Computed values

Crystal; Symmetry; Case; Theory; Remark; Binding energy to the dislocation (positive = attractive) at a Fermi level 0.14 eV above the VBM [eV]; Binding energy to the dislocation (positive = attractive) at a Fermi level 0.73 eV above the VBM [eV]
Si; No. 227; Mo on an interstitial site at the Shockley partial with a 30° angle between Burgers vector and dislocation line, Burgers vector 1/6⟨112⟩, line along ⟨110⟩, glide plane (111), core structure: glide set, with its core atoms paired along the line, one defect per 15.4 Å of line; r2SCAN; this method missed its lab check; 0.10; 0.09